First-principles data

Bi6S2Se3Te4 (space group Cm, no. 8)
functional: PBE+D3
remark: doubtful: the gap is so narrow that the bands may be inverted
directionally averaged hole effective mass (harmonic mean): 0.120 m_e

Sc3Ta3Al2N2 (space group Amm2), +2% uniaxial strain along [100]
functional: GGA-PBEsol
near-Fermi-level density of states (DOS, window half-width ≈ 0.2 eV): 0.629 states/eV per atom
elastic strain energy: 3.884 meV atom⁻¹
tension-positive uniaxial stress: 3.856 GPa

Mg2NiF6 (space group P42/mnm)
functional: PBE+U
E_form: -3.35 eV per atom

In2BP2As (space group P3m1, no. 156)
functional: rSCAN
near-Fermi-level density of states (DOS, window half-width ≈ 0.2 eV): 0.048 states/eV per atom

ordered ScGa0.5Al0.5O3 (space group Cm, no. 8)
functional: SevenNet-0+D3(BJ) (machine-learned potential)
Voigt–Reuss–Hill shear modulus: 66.47 GPa
Hill-averaged Young's modulus: 175.1 GPa
polycrystalline Poisson's ratio ν (Hill average): 0.317
vL (polycrystal): 7.647 km/s
polycrystalline transverse sound velocity: 3.956 km/s
Debye characteristic temperature from elastic data: 592.0 K

SnVGe2 (space group P-4m2, no. 115)
functional: GGA-PBEsol
magnetic moment: 0.22 μB/atom

CdHgSe2 (space group P-4m2)
functional: B3LYP
computed lowest direct band-gap energy E_dir: 0.792 eV

ordered Ti0.5Hf0.5O2 (space group Cmmm, no. 65)
functional: GGA-PBEsol
longest O–neighbour distance in the first coordination sphere: 2.089 angstrom